Calculated properties

formula  symmetry  case  theory  remark  result
zircon-type ScPO<sub>4</sub>  -  ε<sub>biax</sub> = +1% in the (001) plane  DFT (PBE)  -  lowest zone-center optical phonon frequency (negative if imaginary) 132.2 cm^-1; average electronic part of the relative permittivity 3.778; orientationally averaged refractive index in the long-wavelength limit 1.944; refractive index difference n<sub>e</sub> − n<sub>o</sub> 0.167
zinc-blende InP  F-43m  -2.25% uniaxial strain along [110]  optB88-vdW  -  lowest zone-center optical phonon frequency (negative if imaginary) 287.2 cm^-1
tetrataenite (NiFe)  -  -  DFT (PBE)  -  lowest zone-center optical phonon frequency (negative if imaginary) 201.1 cm^-1
cubic Mg<sub>2</sub>Si  Fm-3m, #225  -  DFT (PBEsol)  -  lowest zone-center optical phonon frequency (negative if imaginary) 259.9 cm^-1
orthorhombic B<sub>2</sub>NP  Cmm2, #35  external pressure of 6 GPa  PBE+D3(BJ)  -  lowest zone-center optical phonon frequency (negative if imaginary) -64.73 cm^-1
rhombohedral Hf<sub>2</sub>Ti<sub>2</sub>CN<sub>3</sub>  R-3m, #166  -  PET-MAD-S 1.6 (machine-learned potential)  -  lowest zone-center optical phonon frequency (negative if imaginary) 111.4 cm^-1
monoclinic GeSi<sub>3</sub>  P2/m, #10  -  DFT (PBEsol)  -  lowest zone-center optical phonon frequency (negative if imaginary) 69.18 cm^-1
YHf2Zr  Pmm2  +3.6% uniaxial strain along [001], other dimensions held  PET-MAD-S 1.6 (machine-learned potential)  -  lowest zone-center optical phonon frequency (negative if imaginary) 70.06 cm^-1
orthorhombic HfGeO<sub>4</sub>  Cmmm, #65  -  MACE-MPA-0+D3(BJ) (machine-learned potential)  -  lowest zone-center optical phonon frequency (negative if imaginary) 121.2 cm^-1
hexagonal Ni<sub>3</sub>CuIn<sub>2</sub>  P-6m2, #187  -  MACE-MPA-0 (machine-learned potential)  -  lowest zone-center optical phonon frequency (negative if imaginary) -52.80 cm^-1
BP  P63/mmc  -  DFT-LDA  -  lowest zone-center optical phonon frequency (negative if imaginary) 41.88 cm^-1
orthorhombic YSc<sub>2</sub>N<sub>3</sub>  Immm, #71  -  PET-OMat-S (machine-learned potential)  -  lowest zone-center optical phonon frequency (negative if imaginary) 144.9 cm^-1
ReSSe  -  isolated sheet, fixed WSSe cell  PET-OMat-S (machine-learned potential)  -  lowest zone-center optical phonon frequency (negative if imaginary) 160.8 cm^-1
orthorhombic ScTaH<sub>2</sub>  Pmmm, #47  -  PET-OMat-S (machine-learned potential)  -  lowest zone-center optical phonon frequency (negative if imaginary) 130.5 cm^-1
trigonal Mo<sub>4</sub>SSe<sub>4</sub>Te<sub>3</sub>  P3m1, #156  biaxially strained by +3% in the (0001) plane, cell otherwise fixed  PET-OMat-S+D3(BJ) (machine-learned potential)  -  lowest zone-center optical phonon frequency (negative if imaginary) 14.69 cm^-1
tetragonal Pt<sub>5</sub>Co<sub>4</sub>Pd  P4/m, #83  -  EAM (force field)  -  lowest zone-center optical phonon frequency (negative if imaginary) 23.21 cm^-1
tetragonal Th<sub>2</sub>Zn  I4/mcm, #140  -  SevenNet-0 (machine-learned potential)  -  lowest zone-center optical phonon frequency (negative if imaginary) 50.02 cm^-1
rhombohedral Bi<sub>3</sub>Sb<sub>5</sub>  R3m, #160  -  PET-OMat-S+D3(BJ) (machine-learned potential)  -  lowest zone-center optical phonon frequency (negative if imaginary) 29.69 cm^-1
Ge3Si  P-6m2  -2% uniaxial strain along [0001]  DFT (PBEsol)  -  lowest zone-center optical phonon frequency (negative if imaginary) 46.09 cm^-1
MnNbO4  Cmmm  -  PET-OMat-S (machine-learned potential)  not the ground state  lowest zone-center optical phonon frequency (negative if imaginary) -61.53 cm^-1
YScN2  P4/mmm  -  DFT (PBEsol)  -  lowest zone-center optical phonon frequency (negative if imaginary) -123.5 cm^-1
rhombohedral InGaNAs  R3m, #160  -  DFT (PBE)  -  lowest zone-center optical phonon frequency (negative if imaginary) 71.83 cm^-1
GaBP2  P3m1  -  DFT (PBEsol)  -  lowest zone-center optical phonon frequency (negative if imaginary) 114.4 cm^-1
In2GaP2Sb  Imm2  -  PET-OMat-S (machine-learned potential)  -  lowest zone-center optical phonon frequency (negative if imaginary) 60.36 cm^-1